At the PBEsol level, MoVTiN3 (R3, rhombohedral) shows a mean atomic volume of 9.2 A^3/atom.